YInN2 (P4/mmm), (110) surface, 7.1 Å film by PET-OMAD-S (machine-learned potential) → specific surface energy 0.96 J m-2
Pt2Pd2GeSi (Cm, no. 8), antimony replacing silicon (next to 4 Pd and 4 Pt), site fraction 1/6 by GGA-PBEsol → density of states within about 0.4 eV of the Fermi energy 0.289 states/eV per atom
Sn2GeSe6 (P-31m, no. 162), nanosheet, layer number N = 1 by GGA-PBE (remark: doubtful: it includes the strain energy of another functional's geometry) → enthalpy of formation -0.26 eV per atom
CdHgSSe (Pmm2), P substituting for S, 1 in 8 by GGA-PBEsol → a 4.220 Å, length of lattice vector b 4.227 Å, c 5.974 Å, average distance from the impurity site to the 4 nearest atoms 2.464 Å, relative change in mean atomic volume -0.303 %